[r2SCAN meta-GGA] rhombohedral Sc4Ni3In in R-3m: ΔEf = -0.45 eV/atom
[HSE06 hybrid DFT] tetragonal MnCoPd2Ni8 in I4mm (remark: doubtful: it includes the strain energy of another functional's geometry): ΔEf = -0.14 eV/atom
[r2SCAN meta-GGA] monoclinic WTiSn2Te8 in C2/m: ΔEf = -0.23 eV/atom
[DFT (PBEsol)] Cs2PbO2 in P-1: ΔEf = -1.26 eV/atom
[DFT (PBEsol)] monoclinic Ca3Zn2As4 in C2/m: ΔEf = -0.85 eV/atom
[MACE-MPA-0 (machine-learned potential)] rhombohedral CsLaO2 in R-3m: ΔEf = -2.71 eV/atom
[HSE06 hybrid DFT] monoclinic Lu2Si2Se7 in C2/m: ΔEf = -1.00 eV/atom
[DFT-LDA] hexagonal CsRbPdGe2 in P-6m2: ΔEf = -0.03 eV/atom
[r2SCAN+SOC] Hf4Zn2Sn5 in P2/m (remark: doubtful: it includes the strain energy of another functional's geometry): ΔEf = -0.17 eV/atom
[DFT (PBEsol)] ZnTi2O4 in Cmcm: ΔEf = -2.53 eV/atom
[HSE06 hybrid DFT] hexagonal Sc3SnP2 in P6_3/mmc: ΔEf = -1.39 eV/atom
[DFT (PBEsol)] Hf3NiO in Cmcm: ΔEf = -1.34 eV/atom
[DFT (PBEsol)] hexagonal MgSc4InC2 in P-6m2: ΔEf = -0.49 eV/atom
[DFT (PBEsol)] triclinic TaV3B4 in P-1: ΔEf = -0.84 eV/atom
[DFT-LDA] rhombohedral CrB2 in R-3m: ΔEf = -0.46 eV/atom [expt.: CrB2 (hexagonal, P6/mmm): formation enthalpy -125.5 kJ/mol (298 K)]
[DFT-LDA] cubic LaHg2Al in Fm-3m: ΔEf = -0.46 eV/atom
[BEEF-vdW] cubic TaW2Rh in Fm-3m: ΔEf = 0.19 eV/atom
[r2SCAN meta-GGA] hexagonal MoMnCu6 in P-6m2 (remark: not the ground state): ΔEf = 0.19 eV/atom
[AM05] trigonal V4Mo3Ru2 in P-3m1: ΔEf = -0.20 eV/atom
[DFT-LDA] trigonal Cu2AuTe6 in P-31m: ΔEf = -0.07 eV/atom
[DFT (PBEsol)] BaCaMnO4 in I4mm: ΔEf = -2.48 eV/atom
[HSE06+D3(BJ)] C10H8Br2Cl2Sb2Pt in P-1 (remark: doubtful: it includes the strain energy of another functional's geometry): ΔEf = 0.07 eV/atom
[r2SCAN meta-GGA] tetragonal SrCaRu2O6 in P4/mmm: ΔEf = -2.02 eV/atom
[r2SCAN meta-GGA] In4GaPSb4 in Imm2: ΔEf = -0.23 eV/atom